Compound, Case, Method, Remark, Result
solid-phase Ga(CH5N)H3 (with CH5N given by the SMILES CN), "molecular crystal, sp. gr. C2/c, Z(primitive) = 4", r2SCAN+rVV10//rev-vdW-DF2, the same calculation in rev-vdW-DF2 missed its lab check on differences between like compounds, sublimation energy at 0 K without ZPE 81.8 kJ/mol; subl. enthalpy (298 K) 76.6 kJ/mol
gas-phase bond fission of GeFCl3 yielding GeFCl2 + Cl, -, B2GP-PLYP-D3(BJ)//ωB97X-D3(BJ), not checked against measurements, "bond strength (BDE, 0 K) 3.84 eV"
4H-CSi, "Si vacancy, Si(k) site, total magnetization 2 μ_B (q = -2) and 1 μ_B (q = -3)", DD-r2SCAN, "from an extrapolated curve; such barriers missed their lab check, and real ones can be far lower", "classical electron trapping barrier from configuration-coordinate potential energy curves, defect charge -2 before capture 0.06 eV"
(113)[1-10] symmetric tilt grain boundary in MoSi2 with the C11b structure, -, r²SCAN, -, "r_void,max (void center to nearest nucleus) 2.15 angstrom"
rhombohedral AlLaO3, "N-on-O substitution, minimum-energy configuration at every charge state", HSE, not checked against measurements, transition level (3+/0) above Ev 1.31 eV
SiO2 on the polar faces of 4H-SiC (model 3), Si atom (bonded to 4 O at 1.61 to 1.63 Å; 5.3 Å into the amorphous SiO2 from the interface at the C face (000-1) of 4H-SiC) in a stack, r2SCAN ΔSCF on HSE06 geometries, atoms' shifts narrowly missed their lab check; one small model of the interface; the frozen core made Si's shifts 12% too large in test molecules; includes this model's interface dipole, Si 2p chemical shift from the average binding energy in the bulk-like region of the 4H-SiC 2.99 eV
clean Rh(111) surface, "Si atom (in Cl2Si; bonded to 2 Cl, and to 3 Rh of the surface) of reacted SiH2Cl2 (split into Cl2Si (on Rh) and 2 × H (on Rh)), coverage 1.01 × 10¹⁴ cm⁻²", RPBE ΔSCF on r2SCAN+rVV10 geometries, "its lab check passed, but had no case like this; other products may be lower", Fermi-referenced Si 2p3/2 XPS binding energy calibrated to a single measured peak 100.41 eV
the gas-phase reaction AlH3(PH3) → AlH3 + PH3, -, ωB97M-V//PBE0-D3(BJ), this method missed its lab check, bond-breaking enthalpy at 298 K 54.6 kJ/mol; Gibbs free energy of reaction at 298 K and 1 bar 18 kJ/mol; Gibbs free energy of reaction at 500 K and 1 bar -6 kJ/mol; Gibbs free energy of reaction at 700 K and 1 bar -30 kJ/mol
RuHCl3* + H* → RuCl3* + H2* on Al-terminated RuAl(100), -, harmonic transition-state theory on rev-vdW-DF2, "this method missed its lab check on barriers; a stray imaginary mode, so a lower structure may lie near; a lower minimum lies just before the saddle; no saddle was found on the path", "log10 k_fwd (s⁻¹ per site, unit coverages) at 200 °C 5.0; log10 k_fwd (s⁻¹ per site, unit coverages) at 300 °C 7.3; log10 k_fwd (s⁻¹ per site, unit coverages) at 400 °C 8.9"
gas-phase ion-pair formation e⁻ + Si(OH)2(OEt) → Si(OH)2⁺ + OEt⁻ + e⁻, -, r2SCAN-D4//ωB97X-D3(BJ), not checked against measurements, thermochemical threshold at 0 K 10.20 eV
reaction Ru(dmbd)* → Ru(CH3C(CH)C(CH2)CH3)* + H* on Ru(0001), "dmbd: 2,3-dimethylbutadiene", RPBE//rev-vdW-DF2, -, activation energy (Ea) relative to the adsorbed reactant state 0.98 eV
Ir(111) slab carrying adsorbed Ir(cyclo[C(CH2)CHCHCHCH]), -, optB88-vdW//rev-vdW-DF2, the same calculation in rev-vdW-DF2 missed its lab check, "reaction energy of formation from solid iridium, gaseous CH4 and gaseous H2 5.85 eV"
gas-phase bond fission of MoBr(CO)4 yielding Mo(CO)4 + Br, -, ωB97M-V//ωB97X-D3(BJ), not checked against measurements, "bond strength (BDE, 0 K) 2.64 eV"
a-In-Ga-O (cation ratio In:Ga = 1:1), "In atom (bonded to 5 O; 2.97 Å from the defect) at interstitial H (charge +1; as a hydroxyl; nearest metals Ga at 2.4 Å, In at 2.6 Å, Ga at 2.9 Å, In at 3.0 Å and In at 3.2 Å)", r²SCAN, "such values missed their lab check, which had only other elements; a learned potential made the glass", ¹¹⁵In NMR quadrupolar coupling parameter C_Q 240 MHz; EFG asymmetry parameter η 0.82
hydroxylated (-111) face of monoclinic-phase HfO2 bearing 2.3 terminal and 2.3 bridging OH groups per square nanometer, "Cl atom (bonded to Mo; one of 2 alike) of intact adsorbed MoOCl4, coverage 0.76 × 10¹⁴ cm⁻²", r2SCAN+rVV10, "partly dissociated, with a bond stretched by over 18%; a bond of the surface opens", Cl–Mo bond length 2.30 angstrom; height z (z = 0 at the top heavy atom of the adsorbate-free surface) 3.3 angstrom
amorphous In-Ga-Zn oxide (In:Ga:Zn = 2:1:1), "O atom (bonded to 2 In and 1 Zn; 3.04 Å from the defect) at an O vacancy holding two H (charge +2; as one H on metal and a hydroxyl; the missing O was bonded to 2 Ga and 1 Zn; nearest metals Ga at 1.8 Å, Ga at 1.9 Å, Zn at 2.1 Å, Ga at 2.5 Å and Ga at 3.7 Å)", LAK on r2SCAN geometries, such values missed their lab check; a learned potential made the glass, nuclear quadrupole coupling constant C_Q of ¹⁷O 5.24 MHz